Calculations on the reaction O-H* + MoO2Cl2 → O-MoO2Cl* + HCl at a full inhibitor layer of ethanol (bound by EtOH + OH* → C2H5O* + H2O; 3.4 per nm²) on a-SiO2 slab with 4.1 surface OH per nm² (slab cell with a surface area of 1.45 nm²) with r2SCAN+rVV10 (remark: one patch of a glass that a learned potential made; the slab has a lower form) yield a q_Bader of the reacting O atom at the transition state of -1.43 e, a q_Bader of the reacting H atom at the transition state of 0.50 e, a q_Bader of the reacting Mo atom at the transition state of 2.58 e and a q_Bader of the reacting Cl atom at the transition state of -0.49 e.